LDA gives orthorhombic Sr4Li3AgAs4 (space group Imm2) (remark: doubtful: it includes the strain energy of another functional's geometry) an enthalpy of formation of -1.01 eV atom⁻¹.
PBEsol predicts that tetragonal CuZnAl4 (space group I4_1/amd) has a lowest ω_opt(Γ) (< 0 if imaginary) of 132.1 cm⁻¹, a phonon resistivity ρ_ph perpendicular to c at room temperature of 7.104 uOhm cm, a phonon-limited resistivity along the c axis at room temperature of 6.646 uOhm cm, a λ of 0.301 and a mean free path of electrons at room temperature of 18.99 nm.
LDA gives rhombohedral CsKS (space group R-3m) an enthalpy of formation of -1.15 eV atom⁻¹.
r2SCAN predicts that tetragonal YTiNbIr2 (space group I-4m2) has a ρλ figure of merit for c-axis transport of 17.01 10⁻¹⁶ Ω m².